Simulation summary

Formula	Space group	System	Theory	Average nearest-neighbour interatomic distance [angstrom]	Vertical height h between the lowest and highest atoms [angstrom]	Cell length a [angstrom]	Unit cell dimension b [angstrom]
Nb2Sn3S6Se4	#8	isolated sheet, 1 ML	r²SCAN+D3(BJ)	2.510	3.264	3.647	33.02